GeSiO4 [Cmmm], +2% biaxial strain in the (001) plane | PET-OMat-S+D3(BJ) (machine-learned potential) | strain energy 8.378 meV/atom | average in-plane stress (σxx + σyy)/2 (tensile > 0) 7.267 GPa
KLaRu2O6 [P4/mmm, No. 123], under biaxial strain of -3% in the (100) plane | SevenNet-l3i5 (machine-learned potential) | strain energy 22.05 meV/atom | average in-plane stress (σxx + σyy)/2 (tensile > 0) -9.252 GPa
Li2MgPb [P63/mmc, No. 194], biaxially strained by +2.4% in the (10-10) plane, cell otherwise fixed | SevenNet-0 (machine-learned potential) | strain energy 4.319 meV/atom | average in-plane stress (σxx + σyy)/2 (tensile > 0) 1.193 GPa
1T-HfS2 [P-3m1, No. 164], under biaxial strain of +0.8% in the (0001) plane | PET-OMat-S+D3(BJ) (machine-learned potential) | strain energy 1.394 meV/atom | average in-plane stress (σxx + σyy)/2 (tensile > 0) 1.299 GPa
Nb3VC2 [P3m1, No. 156], +1.5% shear, axes [1-100] and [11-20] | DFT (PBE) | strain energy 1.266 meV/atom | tangential stress 1.955 GPa
CoPtNi2Si4 [P21/m, No. 11], under biaxial strain of +1.6% in the (001) plane | GFN1-xTB (tight binding) (remark: doubtful: it relaxed to a cell whose proportions differ from the given one's by over 8%) | strain energy 3.629 meV/atom | average in-plane stress (σxx + σyy)/2 (tensile > 0) 2.534 GPa
Rb2NiTe2 [Immm], +2% uniaxial strain along [010], other dimensions held | r2SCAN+rVV10 | strain energy 1.633 meV/atom | tension-positive uniaxial stress 0.778 GPa
rock-salt AgCl, +3% axial strain in the [001] direction | r2SCAN+D4 | strain energy 2.485 meV/atom | tension-positive uniaxial stress 1.229 GPa
Ag2TaNbO6 [R3, No. 146], under biaxial strain of +2% in the (0001) plane | rev-vdW-DF2 | strain energy 7.044 meV/atom | average in-plane stress (σxx + σyy)/2 (tensile > 0) 4.497 GPa
ordered In1.5Ga0.5O3 [R3, No. 146], biaxially strained by +2.4% in the (11-20) plane, cell otherwise fixed | PET-MAD-S 1.6 (machine-learned potential) | strain energy 15.63 meV/atom | average in-plane stress (σxx + σyy)/2 (tensile > 0) 8.388 GPa
Ca2NBr [R-3m, No. 166], under biaxial strain of +1.5% in the (0001) plane | rev-vdW-DF2 | strain energy 3.995 meV/atom | average in-plane stress (σxx + σyy)/2 (tensile > 0) 2.114 GPa
ordered NiGe0.5Si0.5 [Pmc21, No. 26], +2% axial strain in the [001] direction | MACE-MPA-0 (machine-learned potential) | strain energy 1.891 meV/atom | tension-positive uniaxial stress 2.298 GPa
CsI [Fm-3m], +3% biaxial strain in the (001) plane | MACE-MPA-0 (machine-learned potential) | strain energy 7.801 meV/atom | average in-plane stress (σxx + σyy)/2 (tensile > 0) 0.671 GPa
WS2, two-dimensional structure, uniaxial strain εyy = +3.2%, y in-plane and ⊥ shortest lattice vector | Stillinger-Weber (force field) | strain energy 10.73 meV/atom | σ2D (uniaxial, tensile positive) 3.744 N/m
WTi4C5 [R-3m, No. 166], +3.6% strain along the [0001] axis, no transverse cell relaxation | GFN1-xTB (tight binding) | strain energy 15.79 meV/atom | tension-positive uniaxial stress 14.03 GPa
VSi5C6 [P-4m2], +2.25% uniaxial strain along [001], other dimensions held | DFT (PBEsol) (remark: doubtful) | strain energy 5.341 meV/atom
MnP-type NiSi [Pnma, No. 62], under biaxial strain of -1% in the (001) plane | PET-MAD-S 1.6 (machine-learned potential) | strain energy 1.872 meV/atom | average in-plane stress (σxx + σyy)/2 (tensile > 0) -2.571 GPa
TlGaSeTe [C2, No. 5], +3.38% shear, axes [100] and [010] | DFT (PBE) | strain energy 0.817 meV/atom | tangential stress 0.261 GPa
ordered Mg0.5Zn0.5O [P3m1, No. 156], under biaxial strain of -1.5% in the (0001) plane | DFT (PBE) | strain energy 4.107 meV/atom | average in-plane stress (σxx + σyy)/2 (tensile > 0) -3.163 GPa
Mg3ZnO4 [Pm-3m], +3.6% shear strain between [001] and [110] | DFT (PBE) | strain energy 4.920 meV/atom | tangential stress 4.500 GPa
Bi2RuFeO6 [R3], -1.5% biaxial strain in the (0001) plane | PET-OMat-S (machine-learned potential) | strain energy 4.046 meV/atom | average in-plane stress (σxx + σyy)/2 (tensile > 0) -3.242 GPa
WSSe, two-dimensional structure, uniaxially strained by +4% along a shortest lattice vector | GFN1-xTB (tight binding) | strain energy 14.76 meV/atom | σ2D (uniaxial, tensile positive) 3.684 N/m
ordered Sn0.5Ge0.5Se, two-dimensional structure, in-plane uniaxial ε = +3.2%, ⊥ shortest lattice translation, other dimensions kept constant | DFT (PBE) | strain energy 2.167 meV/atom | σ2D (uniaxial, tensile positive) 0.491 N/m
ordered GeSe0.5Te0.5 [P21/m, No. 11], +3.6% shear, axes [010] and [100] | DFT (LDA) | strain energy 6.198 meV/atom | tangential stress 2.291 GPa
ordered In0.5Ga0.5P [P3m1, No. 156], -2% axial strain in the [1-100] direction | PET-MAD-S 1.6 (machine-learned potential) | strain energy 2.955 meV/atom | tension-positive uniaxial stress -2.050 GPa
ordered PbS0.5Se0.5, two-dimensional structure, uniaxial strain εyy = +1%, y in-plane and ⊥ shortest lattice vector | PET-OMat-S (machine-learned potential) | strain energy 0.317 meV/atom | σ2D (uniaxial, tensile positive) 0.213 N/m
Na2Mg2CS [P4mm, No. 99], under biaxial strain of -0.75% in the (001) plane | SevenNet-l3i5 (machine-learned potential) | strain energy 0.541 meV/atom | average in-plane stress (σxx + σyy)/2 (tensile > 0) -0.662 GPa
CdZnS2 [R3m], +3.38% shear strain between [11-20] and [1-100] | Stillinger-Weber (force field) | strain energy 3.431 meV/atom | tangential stress 1.446 GPa
zinc-blende AlP [F-43m, No. 216], under biaxial strain of -2.4% in the (110) plane | SevenNet-l3i5+D3(BJ) (machine-learned potential) | strain energy 13.01 meV/atom | average in-plane stress (σxx + σyy)/2 (tensile > 0) -4.351 GPa
ordered Sc0.8In0.2N [C2/m, No. 12], under biaxial strain of +1.6% in the (001) plane | DFT (PBE) (remark: doubtful) | strain energy 6.815 meV/atom
Pb2ZrTiO6 [Pmm2], +1.5% biaxial strain in the (010) plane | DFT (PBEsol) | strain energy 3.468 meV/atom | average in-plane stress (σxx + σyy)/2 (tensile > 0) 2.624 GPa
Sr2Ga3Al5 [P2], -2.4% uniaxial strain along [001] | PET-MAD-S 1.6 (machine-learned potential) | strain energy 3.728 meV/atom | tension-positive uniaxial stress -2.360 GPa